Calculated properties

trigonal NbTi$_2$C$_3$ in No. 164, neutral $\mathrm{V_{C}}$ (next to 3 Nb and 3 Ti), 24-atom cell; hybrid DFT (HSE06); density of states N(E) averaged over approximately E$_F$ ± 0.4 eV: 0.207 states/eV per atom
rhombohedral Ru$_5$Rh in No. 155, neutral $\mathrm{V_{Ru}}$ (next to 2 Rh and 10 Ru), 24-atom cell; hybrid DFT (HSE06); density of states N(E) averaged over approximately E$_F$ ± 0.4 eV: 0.759 states/eV per atom
tetragonal Au$_{12}$CuIn$_3$ in No. 123; DFT (r2SCAN); density of states N(E) averaged over approximately E$_F$ ± 0.4 eV: 0.310 states/eV per atom
Ni$_3$GaTe$_2$, nanosheet; hybrid DFT (HSE06); density of states N(E) averaged over approximately E$_F$ ± 0.4 eV: 0.406 states/eV per atom
orthorhombic ordered Si$_{0.5}$Sn$_{0.5}$ in No. 53, $\mathrm{Ga_{Sn}}$, 1 in 16; r²SCAN+SOC; density of states N(E) averaged over approximately E$_F$ ± 0.4 eV: 0.088 states/eV per atom
cubic SrNiO$_3$, $\mathrm{Zn_{Ni}}$, 1 in 8; DFT (r2SCAN) (remark: doubtful); density of states N(E) averaged over approximately E$_F$ ± 0.4 eV: 0.695 states/eV per atom; spin polarization near the Fermi level: -52.05 %; M$_{tot}$ per cell: 2.001 μB; largest single-site spin moment (m$_{max}$): 0.773 μB
monoclinic WTe$_3$ in No. 11; r²SCAN+rVV10; density of states N(E) averaged over approximately E$_F$ ± 0.4 eV: 0.388 states/eV per atom
rhombohedral RhPt$_3$Al$_4$ in No. 146, $\mathrm{Zn_{Pt}}$, 1 in 12; rev-vdW-DF2; density of states N(E) averaged over approximately E$_F$ ± 0.4 eV: 0.356 states/eV per atom
monoclinic Zr$_5$Ru$_6$Al in No. 12; DFT (r2SCAN); density of states N(E) averaged over approximately E$_F$ ± 0.4 eV: 0.262 states/eV per atom
WC-type ZrSe; HSE12s; density of states N(E) averaged over approximately E$_F$ ± 0.4 eV: 0.098 states/eV per atom
A15 V$_3$Ge, $\mathrm{La_{V}}$, 1 in 24; vdW-DF3-opt1; density of states N(E) averaged over approximately E$_F$ ± 0.4 eV: 1.137 states/eV per atom
Mn5Si3-type Y$_5$Si$_3$, $\mathrm{Ir_{Si}}$, 1 in 12; OFR2; density of states N(E) averaged over approximately E$_F$ ± 0.4 eV: 0.661 states/eV per atom
monoclinic AgCrTeF$_2$ in No. 10, $\mathrm{O_{F}}$, 1 in 12; hybrid DFT (HSE06); density of states N(E) averaged over approximately E$_F$ ± 0.4 eV: 0.145 states/eV per atom; spin polarization near the Fermi level: 45.32 %; M$_{tot}$ per cell: 19.55 μB; largest single-site spin moment (m$_{max}$): 2.983 μB
orthorhombic ordered In$_{0.5}$Al$_{0.5}$As in No. 38, $\mathrm{Sn_{In}}$ (8-fold site), 1 in 12; WC; density of states N(E) averaged over approximately E$_F$ ± 0.4 eV: 0.342 states/eV per atom
HfTi5N4 in P-1, neutral Ti vacancy (site 3 of 3), 30-atom cell; hybrid DFT (HSE06); density of states N(E) averaged over approximately E$_F$ ± 0.4 eV: 0.367 states/eV per atom
tetragonal VNi$_2$Zn in No. 123, $\mathrm{Hg_{Zn}}$, 1 in 8; DFT (r2SCAN); density of states N(E) averaged over approximately E$_F$ ± 0.4 eV: 0.698 states/eV per atom